First-principles data

CsK2Np3S8 [Pc]
functional: r2SCAN+rVV10
magnetisation: 0.21 T

CaYSc2 [P4mm]
functional: DFT (r2SCAN)
magnetisation: 0.001 T
spin polarisation at Fermi level: -4 %

Nb4FeRu5 [C2/m]
functional: DFT (r2SCAN)
magnetisation: 0.15 T
spin polarisation at Fermi level: 21 %

Zr4NbC4 [I4/m]
functional: DFT (r2SCAN)
magnetisation: 0.027 T
spin polarisation at Fermi level: 5 %